[DFT-PBE] orthorhombic ZrAs2 (Pnma, no. 62): density of states N(E) averaged over approximately EF ± 0.4 eV = 0.191 states/eV per atom
[DFT-PBEsol] orthorhombic WRu2IrO8 (Cmmm, no. 65): unit-cell parameter a = 6.431 angstrom, b lattice parameter = 6.557 angstrom, c-axis lattice parameter = 6.095 angstrom